DFT results

compound & symmetry & method & remark & result \\
\hline
PuPa2Ce3N6 & C2/m & DFT (r2SCAN) & - & nitrogen 2p density of states at the Fermi energy per eV per nitrogen atom 0.027 \\
ErBiO4 & C2/c & r2SCAN shifted to the HSE06 gap & 4f levels left out & computed absorption edge offset above Eg 0.15 eV; energy at which direct absorption first reaches 10 per micrometre 3.05 eV; direct absorption coefficient at 589 nm 0.00 per μm; theoretical maximum power conversion efficiency of a 0.5 μm thick solar cell from direct absorption 14.7 % \\
Zr5BaN7 & Cmcm & DFT (r2SCAN) & - & atomic volume 13.7 Å^3/atom \\
PaHICl & R3m & hybrid DFT (HSE06) & - & computed Eg^dir 0.28 eV \\
BiCoO5As & P-1 & r2SCAN+U & - & magnitude of the spin contribution to the cobalt magnetic moment in the presence of SOC 2.60 μB \\
BaPdSi2 & Cmcm & DFT (r2SCAN) & - & average Bader volume of Ba 24.8 Å³; average Bader volume of Pd 21.8 Å³; average Bader volume of Si 20.9 Å³ \\
P2Te & C2/m & r2SCAN+rVV10 & - & volume-normalised absorption cross-section of a small spherical particle in water over 400–700 nm 14 μm²/μm³; volume-normalised absorption cross-section of a small spherical particle in water over 700–1350 nm 5.5 μm²/μm³ \\
AlNiTi2 & P4/mmm & DFT (r2SCAN) & - & magnetic moment 0.04 μB/atom \\
AgCsF3 & I4/mcm & DFT (r2SCAN) & - & ∂Eg/∂p -78.0 meV/GPa; computed slope of Eg versus the natural logarithm of volume 3.28 eV; computed direct band gap deformation potential ∂Eg,dir/∂ln V 2.86 eV; d ln M/d ln V 0.18; bulk modulus under hydrostatic loading 42.0 GPa \\
Pd5Sb2Se2 & C2/m & DFT (r2SCAN) & - & reflectance (λ = 450 nm) 56 %; reflectance (λ = 550 nm) 62 %; reflectance (λ = 633 nm) 64 %; reflectance (λ = 650 nm) 65 % \\
AlRu6Zr5 & Immm & DFT (r2SCAN) & metallic, and in good metals electrons carry most of the heat & bulk-to-shear modulus ratio 2.06; longitudinal sound velocity vL 5.96 km/s; transverse acoustic velocity 3.23 km/s; vm 3.61 km/s; TD 420 K; minimal lattice thermal conductivity (k_min) 1.1 W/(m·K) \\
ZnAu3Y2 & Fmmm & DFT (r2SCAN) & - & computed band-gap energy 0.00 eV \\